Calculated properties

Q: What does r2SCAN on r2SCAN+rVV10 geometries give for a C atom (bonded to 3 H and Al; C-Al 1.94 Å) of intact adsorbed AlMe3 on amorphous HfO2 with 6.7 F per nm² (coverage 0.84 per nm²) (remark: one small patch, and a learned potential made the glass; the surface is metastable, as it has a lower form)?
A: The ground-state QTAIM charge of C is -0.75 e, the Bader charge of C with the core hole (hole charge included) is -1.40 e and the adsorbate's uptake of Bader electrons in response to core ionisation (overstates the charge transfer) is 0.11.